DFT results

calcium and tungsten co-doped Hf0.5Zr0.5O2, antipolar orthorhombic phase (Pbca), at 3.12% and 3.12% of cation sites, respectively, 0 GPa, Hf15Zr15CaWO64 quasirandom supercell, single configuration by HSE06 on r²SCAN+rVV10 geometries (remark: not checked against measurements) => highest occupied energy level vs. that of the polar Pca2_1 polymorph, aligned on the anions -0.11 eV, lowest unoccupied level relative to that of the polar Pca21 phase, aligned at the anions -0.07 eV